Compound & Case & Functional & Remark & Result \\
\hline
amorphous form of InGaZnO4 & O atom (bonded to 1 In, 1 Ga and 1 Zn; 2.88 Å from the defect) at interstitial H (charge +1; as a hydroxyl; nearest metals In at 2.5 Å, In at 2.7 Å, In at 2.7 Å, Ga at 2.7 Å and Ga at 2.8 Å) & LAK on r2SCAN geometries & such values missed their lab check; a learned potential made the glass & C_Q (e²qQ/h) of ¹⁷O 5.10 MHz \\
amorphous In-Ga-Zn-O (In:Ga:Zn = 4:2:3) & O atom (bonded to 2 In and 2 Zn; 2.76 Å from the defect) at interstitial H (charge -1; as H on metal; nearest metals In at 1.8 Å, Zn at 2.3 Å, In at 2.8 Å, Zn at 3.0 Å and Zn at 3.1 Å) & r²SCAN & such values missed their lab check; a learned potential made the glass; usually not the lowest form at this charge & C_Q (e²qQ/h) of ¹⁷O 2.64 MHz; η_Q 0.29 \\
amorphous In-Ga-Zn-O (In:Ga:Zn = 2:2:1) & O atom (bonded to 2 In and 1 Zn at 1.91 to 2.14 Å), quenched sample no. 7, free of defects & r2SCAN with semicore states & such values missed their lab check; a learned potential made the glass & C_Q (e²qQ/h) of ¹⁷O 3.07 MHz \\
amorphous In-Ga-Zn oxide (In:Ga:Zn = 5:1:6) & O atom (bonded to 1 Ga and 3 Zn; 3.85 Å from the defect) at an O vacancy (charge 0; the missing O was bonded to 1 In, 1 Ga and 2 Zn; nearest metals Ga at 1.7 Å, In at 1.8 Å, Zn at 1.9 Å, Zn at 2.8 Å and Zn at 2.9 Å) & HSE06 on r2SCAN geometries & such values missed their lab check; a learned potential made the glass & C_Q (e²qQ/h) of ¹⁷O 4.39 MHz \\
amorphous In-Ga-Zn oxide (In:Ga:Zn = 5:1:3) & O atom (bonded to 2 In, 1 Ga and 1 Zn; 3.31 Å from the defect) at an O vacancy holding two H (charge 0; as two H on metals; the missing O was bonded to 3 In and 1 Ga; nearest metals Ga at 1.9 Å, In at 2.3 Å, In at 2.3 Å, In at 2.4 Å and In at 3.5 Å) & LAK on r2SCAN geometries & such values missed their lab check; a learned potential made the glass & C_Q (e²qQ/h) of ¹⁷O 2.50 MHz \\
amorphous In-Ga-Zn-O (In:Ga:Zn = 3:2:1) & O atom (bonded to 3 In and 1 Zn; 3.30 Å from the defect) at an O vacancy (charge 0; the missing O was bonded to 2 In and 2 Ga; nearest metals In at 1.9 Å, Ga at 2.2 Å, In at 2.3 Å, Ga at 2.4 Å and In at 2.9 Å) & HSE06 on r2SCAN geometries & such values missed their lab check; a learned potential made the glass & C_Q (e²qQ/h) of ¹⁷O -2.72 MHz \\
amorphous In-Ga-Zn-O (In:Ga:Zn = 1:3:2) & O atom (bonded to 3 Ga; 3.72 Å from the defect) at an O vacancy (charge 0; the missing O was bonded to 1 In and 2 Ga; nearest metals Ga at 1.5 Å, Ga at 1.6 Å, In at 2.7 Å, Zn at 3.3 Å and In at 3.5 Å) & r²SCAN & such values missed their lab check; a learned potential made the glass & C_Q (e²qQ/h) of ¹⁷O 5.16 MHz; η_Q 0.14 \\
amorphous In-Ga-Zn-O (In:Ga:Zn = 1:1:4) & O atom (bonded to 2 In, 1 Ga and 1 Zn; 2.88 Å from the defect) at interstitial H (charge -1; as H on metal; nearest metals Zn at 1.7 Å, In at 1.9 Å, Zn at 2.5 Å, In at 2.9 Å and Zn at 3.2 Å) & LAK on r2SCAN geometries & such values missed their lab check; a learned potential made the glass; usually not the lowest form at this charge & C_Q (e²qQ/h) of ¹⁷O -2.49 MHz \\